Calculated properties

Task: estimate the r²SCAN result for the (1 0 0) surface plane of Sc2Te in Pnma, No. 62 (outermost layer Te, subsurface Sc).
Answer: surface energy 0.80 J/m²

Q: What does r²SCAN give for the (110) surface of CuZr2S4 in Fd-3m (ending in half a plane of ZrS2 over CuZrS2)?
A: The surface energy is 1.01 J/m².

Task: estimate the r²SCAN result for the (1 0 0) surface plane of NiMg4 in I4/m, No. 87 (outermost layer Mg, subsurface Mg).
Answer: surface energy 0.95 J/m²

Task: estimate the r²SCAN result for the (1 0 0) surface plane of CdBeGe2As4 in I-4, No. 82 (outermost layer half a layer of As, subsurface As).
Answer: surface energy 0.61 J/m²

Q: What does r²SCAN give for the (0 0 1) surface plane of trinickel phosphide (Ni3P) in Cmcm, No. 63 (outermost layer Ni, subsurface NiP)?
A: The surface energy is 2.13 J/m².

Q: What does r²SCAN give for the (0001) surface plane of In3La9C2 in P-3m1, No. 164 (outermost layer La3In, subsurface C)?
A: The surface energy is 0.72 J/m².

Task: estimate the r²SCAN result for the (0 1 0) surface plane of AlCs3Ge2O7 in C2/c, No. 15 (outermost layer 2 Cs, subsurface O).
Answer: surface energy 0.18 J/m²

Q: What does r²SCAN give for the (1 1 0) surface plane of HgRb2O2 in I4/mmm, No. 139 (outermost layer HgRb2O2, subsurface HgRb2O2)?
A: The surface energy is 0.19 J/m².

Task: estimate the r²SCAN result for the (0 0 1) surface plane of BaF3 in Pmmn, No. 59 (outermost layer 2 F, subsurface Ba).
Answer: surface energy 0.35 J/m²

Task: estimate the r²SCAN result for the (0 1 1) surface plane of AlAg2F6 in P2_1/c, No. 14 (outermost layer F, subsurface AgF, F and AgF2).
Answer: surface energy 0.23 J/m²

Q: What does r²SCAN give for the (10-11) surface plane of Ag2SrS2 in P-3m1, No. 164 (outermost layer Ag, subsurface S)?
A: The surface energy is 0.36 J/m².

Task: estimate the r²SCAN result for the (1 0 0) surface plane of MnTa5 in P4/mmm, No. 123 (outermost layer half a layer of Ta, subsurface Ta2Mn).
Answer: surface energy 3.01 J/m²

Task: estimate the r²SCAN result for the (1 0 0) surface plane of ordered Hf0.5Ti0.5O2 in I-4m2, No. 119 (outermost layer HfTiO4, subsurface HfTiO4).
Answer: surface energy 0.90 J/m²

Task: estimate the r²SCAN result for the (001) surface of Sr3B2S6 in C2/c (ending in S over Sr).
Answer: surface energy 0.32 J/m²

Q: What does r²SCAN give for the (02-27) surface plane of Sc4Ba3O9 in R-3, No. 148 (outermost layer Ba (out of Ba3Sc4O7), subsurface O, Ba2Sc4O7 (out of Ba3Sc4O7) and O)?
A: The surface energy is 1.06 J/m².

Task: estimate the r²SCAN result for the (210) surface of MoCoP in Pnma (ending in P over Mo).
Answer: surface energy 2.04 J/m²